First-principles data

hybrid DFT (HSE06) run on ordered Hf₀.₅Zr₀.₅O₂ in Pc, platinum substitutional on hafnium (Pt_Hf), polar orthorhombic phase, Hf and Zr in alternate (001) planes, charge -1, spin 1/2, about C1 symmetry, nucleus: O with 2 Zr at 2.06 to 2.16 Å and 1 Hf at 2.10 Å, 2.63 Å from the atom with the most spin finished: p-orbital spin population in the atom's PAW sphere = 0.033 electrons
r²SCAN+rVV10 run on otherwise H-covered Si(110), band of the Si-H stretch of SiH bonded to three Si (one mode per cell) beside the reacting site before the step SbH3(g) → SbH2* + H* (at two bonded surface atoms (bare Si and bare Si)), 1.3 nm² cell (remark: not checked against measurements) finished: absolute IR intensity A per cell (E-field perpendicular to the surface) = 7.8 km/mol
LAK on r²SCAN geometries run on amorphous oxide with a metal composition of In:Ga:Zn = 3:2:1, O atom (bonded to 2 Ga and 1 Zn; 3.01 Å from the defect) at an O vacancy holding one H (charge +1; as H on metal; the missing O was bonded to 1 In, 1 Ga and 2 Zn; nearest metals In at 2.0 Å, Zn at 2.1 Å, Zn at 2.3 Å, Ga at 2.5 Å and In at 3.6 Å) (remark: such values missed their lab check; a learned potential made the glass; includes a lasting rearrangement of the glass) finished: ¹⁷O quadrupole coupling constant (C_Q) = 5.61 MHz
DD-PBE0 on HSE06 geometries run on monoclinic ZrO2 in P21/c, Ir on Zr's site, charge -2, spin 1/2, about C1 symmetry, nucleus: Zr with 7 O at 2.03 to 2.29 Å, 3.81 Å from the atom with the most spin (remark: this charge is never the stable one) finished: site spin magnetisation (Voronoi-cell integration) = 0.005 electrons